DFT results

[HISS] interstitial O near the interface of amorphous ZrO2 on amorphous Al2O3, 4.3 Å into the amorphous ZrO2 from interface 1, bonded to 1 O + 2 Zr at charge +2, bonded to 3 Zr at charge -2 (remark: one site in one model; shallow levels aren't counted; includes a wider rearrangement of the stack; the defect moves or rebonds away from this site; its depth differs with its charge): stable charge with the Fermi level at the VBM of amorphous ZrO2 = 2 e, stable charge with the Fermi level at the CBM of amorphous ZrO2 = -2 e
[r²SCAN] TaN in P-62m, V on Ta's site, the lowest of the inequivalent sites, rich limits set by the pure elements or spontaneous vacancies, ignoring other compounds (remark: not checked against measurements; may not be converged with the cell's size): solution energy (Ta-rich, V from bulk V) = 0.43 eV, solution energy (N-rich, V from bulk V) = -2.27 eV
[LDA on r²SCAN+rVV10 geometries] (0001)-oriented wurtzite Al₀.₆₇Sc₀.₃₃N between short-circuited titanium-terminated TiN(111) electrodes, 8 cation planes thick, ordered alloy with zigzag chains of the rarer cation, rock-salt TiN strained to fit the film, abrupt single-domain model, with Pt in place of the metal of the electrode's first plane at its top interface, polarized away from the top interface (remark: not checked against measurements; the electrode is strained by up to 5.6%; an electrode reconstructed): shift of the top interface's electron barrier from the unmodified interface's = 0.85 eV
[r²SCAN] hexagonal vanadium aluminum carbide in P6₃/mmc, single additional Ta atom, having taken the site of one V, which it pushed off: magnetic moment of Ta = 0 μB, relaxation volume = 20.5 Å³, shortest Ta-C distance = 2.11 Å, shortest Ta-Al distance = 2.74 Å